Computed values

formula	space group	system	theory	result	measured
SiCoGe	Pnma	+2% uniaxial strain along [010]	r2SCAN	a-axis length 6.974 Å; b 3.850 Å; lattice parameter c 6.307 Å; D$_{calc}$ 6.261 g/cm³; mean NN distance 2.316 Å; minimum distance from Co to its nearest neighbors 2.275 Å	-
Ru$_{3}$PtAl$_{4}$	R$\bar{3}$m	-0.75% biaxial strain in the (0001) plane	MVS	N(E) within ~0.2 eV of E$_{F}$ 0.308 states/eV per atom	-
Hf$_{2}$Ni$_{2}$GaBi	P$\bar{4}$m2	-	PET-OMat-S+D3(BJ) (machine-learned potential)	G$_{VRH}$ 74.07 GPa; aggregate Young's modulus Y (VRH) 185.5 GPa; c$_{11}$ 219.4 GPa; c$_{12}$ 86.01 GPa; c$_{13}$ 66.43 GPa; c$_{33}$ 247.3 GPa	-
Mo$_{2}$Hf$_{2}$C$_{3}$	R3m	-	SG4	N(E) within ~0.2 eV of E$_{F}$ 0.504 states/eV per atom	-
B1 cadmium oxide	-	+2% biaxial strain in the (001) plane	PET-MAD-S 1.6 (machine-learned potential)	strain energy 6.511 meV/atom; mean in-plane normal stress in the tension-positive convention 3.799 GPa	-
Ba$_{2}$BiSbO$_{6}$	R$\bar{3}$	-1% biaxial strain in the (0001) plane	HSE06	threshold energy for strong absorption (10 per micrometer) 4.012 eV; optical reflectivity at a wavelength of 589 nm 13.18 %; refractive index at a wavelength of 589 nm 2.140; extinction coefficient at 589 nm 0.000; refractive index at a wavelength of 193 nm 1.982; extinction coefficient at 193 nm 0.828	-
chalcopyrite-type zinc germanium phosphide	-	-1.5% biaxial strain in the (110) plane	revM06	calculated VBM–CBM gap 3.1 eV	unstrained ZnGeP2 (I-42d): band gap = 2.2 eV
SrCaSe4	P4/nbm	on the lattice of SrCaTe4	r2SCAN	calculated smallest direct gap 1.607 eV	-